Computed values

1. TaAl (space group P63/mmc): DFT-r2SCAN formation energy -0.2 eV/atom [measured: TaAl (phase not stated): formation enthalpy -19.2 kcal/mol (298 K)]
2. KYSiS4 (space group P21), Zr atom occupying an Y lattice site, 1/4 substitution: SOGGA11-X theoretical energy of the lowest unoccupied state relative to the highest occupied state 3.353 eV, total spin moment per cell 1 μB, maximum spin magnetic moment on a single atom 0.657 μB
3. Rb2Cd2OSe2 (space group C2/m), (010) face, film 8.5 angstroms in thickness: DFT-r2SCAN E_vac − E_CBM 2.7 eV
4. Sc6Sb3AsSe2 (space group C2/m), (010) face, film 17.7 angstroms in thickness: DFT-HSE06 vacuum work function 3.6 eV
5. Ga6AlInAs7Sb (space group Cm): PET-OMAD-S (machine-learned potential) longitudinal wave velocity of the polycrystalline aggregate 4.466 km s⁻¹, polycrystalline transverse sound velocity 2.520 km s⁻¹, elastic Debye temperature θD 289.1 K
6. Ti2Ru (space group Cmcm), (001) face, film 11.0 angstroms in thickness: DFT-PBEsol γ_surf 2.4 J m⁻²
7. BaSI (space group C2/m), (010) face, film 6.4 angstroms in thickness: DFT-HSE06 average nearest-neighbor distance 2.858 Å, film thickness measured between the outermost atomic centers 4.264 Å, shortest nearest-neighbor distance 2.099 Å
8. Pd8SbSe2 (space group C2/m): DFT (LDA) N(E) within ~0.4 eV of EF 0.547 states/eV per atom
9. Zr4In2N (space group I41/amd): OFR2 (remark: doubtful: it includes the strain energy of another functional's geometry) formation energy -0.8 eV/atom
10. Y5PtTe4 (space group Fmmm), Lu atom occupying an Y lattice site (next to 6 Te), 1/15 substitution: DFT-r2SCAN a-axis length 6.028 Å, unit cell dimension b 6.031 Å, length of lattice vector c 31.11 Å, relative variation of the volume per atom -0.425 %
11. BaMo3Te3 (space group P63/m): DFT-HSE06 compression modulus 51 GPa
12. Zr2Ir3PtSi4 (space group P-4m2), neutral interstitial Zr, 30 atoms per supercell: DFT-r2SCAN greatest distance moved by any host atom 0.992 Å
13. permingeatite (Cu3SbSe4), In atom occupying a Sb lattice site, 1/4 substitution: DFT-HSE06 N(E) within ~0.4 eV of EF 0.268 states/eV per atom
14. Hg5S2Te3 (space group I-4m2), (100) face, film 4.4 angstroms in thickness: DFT-PBEsol (remark: doubtful: the cells may differ in a second way, such as a distortion that only some of them made, so their differences needn't come from the stated change) ionization potential (IP) 5.0 eV
15. manganese aluminum, (100) film, ~8 Å thick, indexed on the ordered crystal's axes, outermost Al replaced by Ga: DFT-r2SCAN (remark: doubtful) vacuum work function 4.6 eV
16. Cu3Au3Ag2In6Sn2 (space group Fmm2): DFT-r2SCAN V/N 20 Å³ per atom